DFT results

## Pd3 Se2 in R32, #155, (10-14) face, slab: large
learned potential, on a structure that it relaxed and DFT didn't results
adsorption energy of C by a learned potential, on a structure that it relaxed and DFT didn't: 3.29 eV
adsorption energy of CH3 by a learned potential, on a structure that it relaxed and DFT didn't: 0.70 eV
adsorption energy of C less that of CH3 by a learned potential, on a structure that it relaxed and DFT didn't: 2.59 eV